Calculated properties

Crystal  Space group  System  Theory  Result
intermetallic Ti3Rh  No. 63  Nb_{Ti} (site 1 of 2), 1 in 24  r²SCAN  density of states within about 0.4 eV of the Fermi energy 0.915 states/eV per atom
Al8SiCN4S2  No. 38  -  r²SCAN  density of states within about 0.4 eV of the Fermi energy 0.101 states/eV per atom; mixing enthalpy with respect to I-42m Al4CN2S and I-42m Al4SiN2S 33.40 meV per atom